First-principles data

## Pt$_{2}$GeSi [P4/nmm], constrained to the Ni$_{2}$GeSi lattice
r2SCAN results
⟨d$_{NN}$⟩: 2.318 Å
mean Pt-site bond distance (CN = 10): 2.543 Å

## NiNO$_{2}$F$_{6}$ [Cmmm], constrained to the PtNO$_{2}$F$_{6}$ lattice
r2SCAN+D3(BJ) results
⟨d$_{NN}$⟩: 1.576 Å
mean Ni-site bond distance (CN = 6): 1.768 Å